HSE03 predicts that VSiO3(0 0 1) (space group C2/c, no. 15) (film thickness 5.0 Å) (remark: not the ground state) has a VBM depth below vacuum of 5.33 eV. r2SCAN meta-GGA predicts that a sheet of AsSeCl (space group C2/m) (3 layers) has a VBM depth below vacuum of 6.10 eV. HSE06 hybrid DFT predicts that CuScOS(1 0 0) (space group P4/nmm, no. 129) (film thickness 7.2 Å) (remark: doubtful: the cells may differ in a second way, such as a distortion that only some of them made, so their differences needn't come from the stated change) has a VBM depth below vacuum of 4.62 eV. DFT-LDA predicts that Cd3MgSTe3(11-20) (space group P3m1, no. 156) (film thickness 8.9 Å) has a VBM depth below vacuum of 5.68 eV. HSEsol+SOC gives a free-standing 2D crystal of Bi2Sb4STe8 (space group Cm, no. 8) (thickness of 2 layers) a VBM depth below vacuum of 5.10 eV. DFT (PBEsol) gives TiZrO4(0 0 1) (space group P21, no. 4) (film thickness 15.3 Å) a VBM depth below vacuum of 3.90 eV. GAM gives the (0001) surface of Sr3CoC3N3 (space group P63/m) (10.7 Å film) a VBM depth below vacuum of 2.19 eV. r²SCAN+D3(BJ)-ATM predicts that the (11-20) surface of CdHg3Te4 (space group R3m) (6.9 Å film) has a VBM depth below vacuum of 5.17 eV. HSE06 hybrid DFT predicts that Sn2OFBr(1 1 0) (space group Cmme, no. 67) (film thickness 7.7 Å) has a VBM depth below vacuum of 5.60 eV. r2SCAN meta-GGA predicts that the (001) surface of H2InPO5 (space group P-1) (13.0 Å film) has a VBM depth below vacuum of 7.59 eV. HSE06 hybrid DFT gives Bi2Ca3NaH(1 0 0) (space group Immm, no. 71) (film thickness 4.6 Å) a VBM depth below vacuum of 3.29 eV. HSE06 hybrid DFT predicts that Pb3SeTe2(0 1 0) (space group C2/c, no. 15) (film thickness 20.2 Å) has a VBM depth below vacuum of 4.88 eV. r2SCAN meta-GGA predicts that the (111) surface of K2Po (space group Fm-3m) (19.1 Å film) has a VBM depth below vacuum of 3.60 eV. HSE06 hybrid DFT gives In4P3As(11-20) (space group P3m1, no. 156) (film thickness 8.4 Å) a VBM depth below vacuum of 5.73 eV. r2SCAN meta-GGA gives BeMgSe2(1 1 0) (space group I-42d, no. 122) (film thickness 6.0 Å) a VBM depth below vacuum of 6.12 eV. HSE06 hybrid DFT predicts that SnCdK2S4(1 0 0) (space group I-4, no. 82) (film thickness 18.1 Å) has a VBM depth below vacuum of 6.42 eV. r2SCAN meta-GGA predicts that 3R-AgScO2(11-20) (film thickness 6.4 Å) has a VBM depth below vacuum of 4.98 eV. HSEsol gives PdCa2H4(1 0 0) (space group I4/mmm, no. 139) (film thickness 3.5 Å) a VBM depth below vacuum of 4.75 eV. DFT-LDA gives Ga4InAs2Sb3(11-20) (space group R3m, no. 160) (film thickness 6.4 Å) a VBM depth below vacuum of 4.93 eV. vdW-DF3-opt1 predicts that the (11-20) surface of TiSi2C3 (space group P3m1) (7.8 Å film) has a VBM depth below vacuum of 4.76 eV. HISS predicts that the (010) surface of InAl2N3 (space group Imm2) (14.6 Å film) has a VBM depth below vacuum of 6.98 eV. r²SCAN+D3(BJ) gives HgScRbBr6(11-20) (space group P312, no. 149) (film thickness 10.6 Å) a VBM depth below vacuum of 7.10 eV. DFT-LDA predicts that a free-standing 2D crystal of Pt2SSe3 (space group P21/m, no. 11) (thickness of 2 layers) has a VBM depth below vacuum of 5.42 eV. HSE06 hybrid DFT predicts that the (100) surface of Cu2InAlS2Se2 (space group C2) (5.5 Å film) has a VBM depth below vacuum of 5.52 eV.